DFT results

Li8GeO6 (space group R-3), +1.6% biaxial strain in the (0001) plane; hybrid DFT (HSE06); calculated Eg (direct) 5.835 eV
Na2PdI6 (space group I4/mmm, No. 139); MACE-MPA-0 (machine-learned potential) (remark: doubtful: it relaxed to a cell whose proportions differ from the given one's by over 8%; without LO-TO splitting); maximum zone-center phonon frequency (no LO-TO splitting) 184 1/cm
TaW3S8 (space group Pmm2, No. 25); PET-OMAD-S (machine-learned potential) (remark: doubtful: it includes the strain energy of another functional's geometry); E_form -0.96 eV/atom
ordered SrTi0.5Hf0.5O3 (space group P4/mmm, No. 123); DFT-PBEsol; E_form -3.28 eV/atom